Calculated properties

HfZrO4 (Pc), C on O's site next to interstitial H, on the O site with 1 Hf + 2 Zr neighbours at a mean 2.11 Å, net spin 0 μB at charge +3 and 1 μB at charge +2, in a metastable form at charge +2 by HSE06 (remark: it has rearranged away from the named sites; one charge is never the lowest (negative U)) -> ε(3+/2+) − E_v 3.11 eV, E_c − ε(3+/2+) 2.50 eV
c-In2O3, W-O pair (W_In–O_i), in its lowest form at each charge by DD-r2SCAN (remark: not checked against measurements) -> ε(3+/+) − E_v 1.45 eV, rate of change with pressure of E_T − E_V for the (+3/+1) level -17 meV/GPa, pressure coefficient of the depth of the (+3/+1) charge transition level below the conduction band edge 53 meV/GPa
Mn_Mo–H_ad complex in free-standing monolayer 2H-MoTe2 by dielectric-dependent range-separated hybrid r2SCAN (remark: the defect holds the carrier little better than the perfect sheet does; the same atoms are lower as another defect; such values missed their lab check) -> ε(-/2-) − E_v 2.09 eV, E_c − ε(-/2-) -0.19 eV, vacuum-aligned ε(-1/-2) -3.31 eV
Al7BN8 (Cm, no. 8), Ni replacing Al (Ni_Al), an ordered alloy, on the 4b site with 4 N neighbours at a mean 1.90 Å by r2SCAN with HSE06 band edges (remark: less sure for a partly filled d or f shell; the host's gap may be too narrow; this method missed its lab check) -> ε(2+/0) − E_v 0.95 eV, E_c − ε(2+/0) 4.14 eV, ε(0/-) − E_v 2.30 eV, E_c − ε(0/-) 2.79 eV, ε(-/2-) − E_v 3.96 eV, E_c − ε(-/2-) 1.12 eV
InGaZnO4 (P2/m), Sn on In's site next to W on In's site, with its cations ordered, on the In site with 6 O neighbours at a mean 2.19 Å and the In site with 6 O neighbours at a mean 2.19 Å, net spin 1 μB at charge +3 and 2 μB at charge +2, in a metastable form at charge +2 by DD-r2SCAN (remark: the pair isn't bound at some charges) -> ε(3+/2+) − E_v 2.85 eV, E_c − ε(3+/2+) 1.23 eV
sapphire (Al2O3), Ga-vacancy pair (Ga_Al–Vac_O), net spin 1 μB at charge +1 and 0 μB at charge 0 by HISS (remark: one charge is never the lowest (negative U); this method missed its lab check) -> ε(+/0) − E_v 3.91 eV, E_c − ε(+/0) 5.53 eV
c-Si, Zn-Si pair (Zn_Si–Si_i), net spin 0 μB at charge +2 and 1 μB at charge +1 by HSE06 (remark: it has rearranged away from the named sites) -> ε(2+/+) − E_v 0.32 eV, E_c − ε(2+/+) 0.82 eV
an extra Ti atom in amorphous Al3O3N, mean over cells' lowest sites by r2SCAN+rVV10 on r2SCAN geometries (remark: not checked against measurements; a learned potential made the glass; charge or spin leaves the guest in some cells) -> ε(2+/+) − E_v 2.59 eV, ε(+/0) − E_v 3.05 eV
YAG (Y3Al5O12) (Ia-3d), interstitial Cr by DD-RSH-CAM (remark: a lower state may be missing; less sure for a partly filled d or f shell; a charge may not be stable; an unsure finite-size correction; the carriers may be the host's own; the host's gap may be too wide; this method missed its lab check) -> ε(5+/4+) − E_v 0.14 eV, E_c − ε(5+/4+) 7.94 eV
interstitially incorporated Mo in amorphous Ge2As3Se5, mean over cells' lowest sites by DD-PBE0 on r2SCAN geometries (remark: not checked against measurements; a learned potential made the glass; the guest binds to a flaw of the glass in some cells; charge or spin leaves the guest in some cells; an electronic state is unsure; inside a band) -> ε(4+/3+) − E_v -0.47 eV
excess Rb atom dissolved in porous OSG (SiCOH) at two methyl groups per three Si, mean over cells' lowest sites by PBEsol on r2SCAN geometries (remark: not checked against measurements; the glass is a bond-switching model; charge or spin leaves the guest in some cells) -> ε(+/0) − E_v 4.87 eV
ordered In0.75Al0.25As (P-43m, no. 215), Pb replacing In (Pb_In), an ordered alloy by HSE06 + a hydrogenic model with r2SCAN's band mass (remark: spin-orbit coupling matters here, and is left out; this method missed its lab check) -> ε(+/0) − E_v 1.04 eV, E_c − ε(+/0) 0.00 eV
zircon (ZrSiO4), Er replacing Si (Er_Si) by HSE06 (remark: the carriers may be the host's own; a charge may not be stable; the host's gap may be too narrow; not checked against measurements; 4f levels left out) -> ε(3+/2+) − E_v 0.35 eV, E_c − ε(3+/2+) 6.11 eV
InAl3P4 (P-43m), Cd on In's site, an ordered alloy by HSE06 (remark: may be too deep; the host's gap may be too narrow; not checked against measurements) -> ε(0/-) − E_v 0.36 eV, E_c − ε(0/-) 2.04 eV
monoclinic Ga2O3, Be-Fe pair (Be_Ga–Fe_Ga), in its lowest form at each charge by DD-r2SCAN (remark: not checked against measurements) -> ε(0/-) − E_v 1.67 eV, rate of change with pressure of E_T − E_V for the (0/-1) level 1 meV/GPa, pressure coefficient of the depth of the (0/-1) charge transition level below the conduction band edge 43 meV/GPa
β-MoSi2 (P6222), interstitial P by r2SCAN with HSE06 band edges (remark: an unsure finite-size correction; a lower state may be missing; a charge may not be stable; this method missed its lab check) -> ε(3+/+) − E_v 0.01 eV, E_c − ε(3+/+) 0.53 eV
rutile SnO2 (P42/mnm), Os on Sn's site, net spin 3 μB at charge +1 and 2 μB at charge 0 by r²SCAN (remark: this method missed its lab check) -> ε(+/0) − E_v 1.45 eV, E_c − ε(+/0) 0.33 eV
3C-GaP, Ir replacing Ga (Ir_Ga) by DD-RSH-CAM (remark: spin-orbit coupling matters here, and is left out; less sure for a partly filled d or f shell; a charge may not be stable) -> ε(2+/+) − E_v 0.17 eV, E_c − ε(2+/+) 2.14 eV
4H-SiC (P63mc, no. 186), Al-vacancy pair (Al_Si–Vac_Si), on the hexagonal site of Si and the quasi-cubic site of Si, net spin 3 μB at charge -2 and 2 μB at charge -3 by HISS (remark: the spin is unsure; the pair isn't bound at some charges; this method missed its lab check) -> ε(2-/3-) − E_v 3.06 eV, E_c − ε(2-/3-) 0.62 eV
baddeleyite (ZrO2), Pt replacing Zr (Pt_Zr), net spin 0 μB at charge -2 and 1 μB at charge -3 by DD-r2SCAN (remark: one charge is never the lowest (negative U)) -> ε(2-/3-) − E_v 5.39 eV, E_c − ε(2-/3-) 0.62 eV
tetragonal PbTiO3 (P4mm), vanadium (V, which isn't a vacancy) on Pb's site by r2SCAN with HSE06 band edges (remark: less sure for a partly filled d or f shell; the host's gap is unsure; this method missed its lab check) -> ε(3+/+) − E_v 1.26 eV, E_c − ε(3+/+) 1.79 eV, ε(+/0) − E_v 2.38 eV, E_c − ε(+/0) 0.68 eV
Si2CN4 (Aea2, no. 41), Cr in an interstitial position (Cr_i) by r2SCAN with HSE06 band edges (remark: a lower state may be missing; less sure for a partly filled d or f shell; a charge may not be stable; an unsure finite-size correction; the carriers may be the host's own; the host's gap may be too narrow) -> ε(3+/2+) − E_v 0.04 eV, E_c − ε(3+/2+) 5.73 eV, ε(2-/3-) − E_v 5.50 eV, E_c − ε(2-/3-) 0.28 eV, ε(3-/4-) − E_v 5.67 eV, E_c − ε(3-/4-) 0.10 eV
interstitially incorporated Ni in amorphous Al2SiO5, mean over cells' lowest sites by HSE06 on r2SCAN geometries (remark: not checked against measurements; a learned potential made the glass; inside a band) -> ε(3+/2+) − E_v -0.73 eV
α-quartz SiO2 (P3221, no. 154), C-Li pair (C_O–Li_i), net spin 2 μB at charge +1 and 1 μB at charge 0, in a metastable form at charge 0 by HSE06 (remark: the pair isn't bound at some charges) -> ε(+/0) − E_v 3.43 eV, E_c − ε(+/0) 4.39 eV
an extra Co atom in densified amorphous SiO2, mean over cells' lowest sites by DD-PBE0 on r2SCAN geometries (remark: not checked against measurements; the glass is a bond-switching model) -> ε(2+/+) − E_v 5.15 eV, ε(+/0) − E_v 6.25 eV, ε(0/-) − E_v 8.02 eV
zinc-blende GaAs (F-43m), Cu on Ga's site, net spin 1 μB at charge -1 and 0 μB at charge -2 by DD-r2SCAN -> ε(-/2-) − E_v 0.58 eV, E_c − ε(-/2-) 0.77 eV; vs measured: GaAs (F-43m): defect level above the valence band = 0.15 eV (for Cu, double acceptor, first ionisation level)
ferroelectric orthorhombic HfO2, C replacing O (C_O), on the O site with 4 Hf neighbours at a mean 2.18 Å, net spin 0 μB at charge +4 and 1 μB at charge +3, in a metastable form at charge +3 by DD-r2SCAN (remark: it has rearranged away from the named sites) -> ε(4+/3+) − E_v 4.82 eV, E_c − ε(4+/3+) 2.06 eV
adjacent carbon substituents on two sulfur sites of the same plane in free-standing monolayer 2H-WS2 by HSE06 (remark: such values missed their lab check) -> ε(+/0) − E_v -0.21 eV, E_c − ε(+/0) 2.57 eV, vacuum-aligned ε(+1/0) -6.32 eV, ε(0/-) − E_v 1.34 eV, E_c − ε(0/-) 1.02 eV, vacuum-aligned ε(0/-1) -4.77 eV
alpha-CaF2, Nb replacing Ca (Nb_Ca) by G₀W₀@r2SCAN + r2SCAN relaxation energies (remark: less sure for a partly filled d or f shell; the host's gap may be too narrow; a doubtful quasiparticle; not converged with the cell's size; not checked against measurements) -> ε(0/-) − E_v 11.08 eV
Si on Se's site in free-standing monolayer 1T-ZrSe2 by HSE06 (remark: depends on the cell's size; such values missed their lab check) -> ε(+/0) − E_v 0.93 eV, E_c − ε(+/0) 0.28 eV, vacuum-aligned ε(+1/0) -5.25 eV
hexagonal La2O3, Mn in an interstitial position (Mn_i) by r2SCAN with HSE06 band edges (remark: a lower state may be missing; less sure for a partly filled d or f shell; r2SCAN misplaces the host's 4f levels; an unsure finite-size correction; the carriers may be the host's own; a charge may not be stable; the host's gap may be too narrow) -> ε(5+/4+) − E_v 0.51 eV, E_c − ε(5+/4+) 4.77 eV
rhombohedral LaAlO3 (R-3c), interstitial Si by DD-RSH-CAM (remark: r2SCAN misplaces the host's 4f levels; a lower state may be missing; a charge may not be stable; the host's gap may be too wide; this method missed its lab check) -> ε(2+/+) − E_v 5.10 eV, E_c − ε(2+/+) 1.32 eV, ε(+/0) − E_v 5.17 eV, E_c − ε(+/0) 1.25 eV